Simulation summary

Formula, Case, Method, Remark, Mean nearest-neighbor distance of Ge [Å], Displacement of Ge from the lattice site [Å], Mean nearest-neighbor distance of the replaced atom in the undoped host [Å]
Fd-3m diamond containing 5.5×10²¹ cm⁻³ of substitutional Ge (3.12% of all C sites), "periodic array of neutral dopants, at the undoped r2SCAN lattice, site symmetry -43m", DFT (r2SCAN), not checked against measurements, 1.766, 0.00, 1.541
BP (F-43m) with a substitutional germanium concentration of 2.7×10²¹ cm⁻³ (6.25% of the phosphorus sublattice), "periodic array of neutral dopants, at the undoped r2SCAN lattice, site symmetry -43m", DFT (r2SCAN), not checked against measurements, 2.055, 0.00, 1.964